Calculated properties

formula; space group; system; method; mean outward displacement of first-shell atoms from the defect site [angstrom]; maximum atomic displacement in the host lattice [angstrom]
alpha-quartz GeO₂; #154; neutral O vacancy, 27-atom host supercell; DFT-PBEsol; -0.260; 0.343
Ag1 Mg1; #156; neutral Mg vacancy (site 2 of 6), 48-atom host supercell; DFT-PBEsol; -0.023; 0.056
In2 N3 Y1; #164; neutral Y vacancy, 24-atom host supercell; DFT-PBEsol; 0.134; 0.138
C1 Ge2 Si1; #8; neutral C vacancy (site 1 of 2), 32-atom host supercell; DFT-PBEsol; -0.140; 0.276
HgCdSeTe; R3m; neutral Hg-on-Se antisite, 28-atom cell; DFT-PBE; 0.297; 0.643
Ba1 Cu1 F4; #36; neutral F vacancy (site 3 of 4), 24-atom host supercell; DFT-PBEsol; -0.093; 0.742
rock salt MgO; -; neutral Mg vacancy, 32-atom host supercell; DFT-PBEsol; 0.099; 0.099
C4 Ge4 Si5 Sn3; #156; neutral Sn vacancy (next to 3 C), 48-atom host supercell; DFT-r2SCAN; -0.157; 2.449
SnGe3O8; Cmmm; neutral Ge vacancy (site 1 of 2), 24-atom cell; DFT-PBE; 0.097; 0.130
InAl2P3; P3m1; neutral P vacancy (next to 3 Al and 1 In), under -2.4% of biaxial strain in the (0001) plane ({111} on the underlying cubic axes), 24-atom cell; DFT-PBEsol; -0.198; 0.827
zinc blende GaBi; -; neutral Bi-on-Ga antisite defect, 32-atom host supercell; DFT-PBE; 0.277; 0.277
Ba1 O3 Ta1; #221; neutral Ta vacancy, 35-atom host supercell; DFT-PBEsol; 0.188; 0.244
Al1 Ga3 O6; #8; neutral Al-on-Ga antisite defect (site 1 of 3), 30-atom host supercell; DFT-PBE; -0.065; 0.088
Mo1 W1; #123; neutral Mo vacancy, 32-atom supercell at +0.75% (001) epitaxial strain; DFT-PBE; -0.021; 0.033
Cu2 O6 Pt1 W1; #148; neutral Cu vacancy, 40-atom host supercell; DFT-PBEsol; 0.097; 0.099
CuAu-I ordered InGaAs2; P-4m2; neutral In-on-Ga antisite, 32-atom cell; DFT-PBE; 0.129; 0.129
Fe1 Pd1; #166; neutral Fe vacancy, 32-atom host supercell; DFT-PBE; 0.000; 0.056
cubic perovskite KMgF₃; -; neutral F vacancy, 40-atom host supercell; DFT-r2SCAN; 0.002; 0.037
Co1 Ni1 Si4; #123; neutral Si-on-Co antisite defect, 24-atom supercell at -1% (001) epitaxial strain; DFT-PBEsol; 0.115; 0.115
Ge1 Si1 Ti2; #47; neutral Si vacancy, 32-atom host supercell; DFT-PBE; -0.021; 0.125
MgZnSi2O6; R3; neutral Mg vacancy, 40-atom cell; DFT-PBEsol; 0.064; 0.241
Hf1 O4 Ti1; #12; neutral Hf vacancy, 36-atom host supercell; DFT-PBEsol; 0.262; 1.372
Al1 Co2 Fe1; #225; neutral Al vacancy, 32-atom host supercell; DFT-PBEsol; -0.070; 0.070
N1 W1; #194; neutral W vacancy (site 2 of 2), 32-atom host supercell; DFT-PBEsol; -0.004; 0.102
N2 Ti1 Zr1; #65; neutral Zr vacancy (site 1 of 2), 32-atom host supercell; DFT-r2SCAN; 0.060; 0.145
GaAl2Sb3; P3m1; neutral Sb vacancy (next to 4 Al), 24-atom cell; DFT-PBE; -0.208; 0.708
As2 Mn2 Sr1; #164; neutral As vacancy, (0001) biaxial strain ε = -1.6% (indexed on the ordered crystal's axes), 30 atoms per cell; DFT-PBE; -0.132; 0.368
Nb1 O4 V1; #109; neutral Nb vacancy, 36-atom host supercell; DFT-PBEsol; 0.137; 0.315
Ge2 Mg1 O6 Zn1; #146; neutral Zn-on-Ge antisite defect (site 1 of 2), 40-atom host supercell; DFT-PBEsol; 0.090; 0.138
Mg1 O2 Zn1; #156; neutral O vacancy (site 6 of 6), 36-atom host supercell; DFT-PBEsol; -0.132; 0.176
rock salt ZrN; #225; neutral N vacancy, 32-atom host supercell; DFT-PBE; 0.046; 0.046
S1 Se1 Sn1; #156; neutral Se-on-Sn antisite defect (next to 6 Se), 36-atom host supercell; PBE+D3(BJ); -0.034; 0.039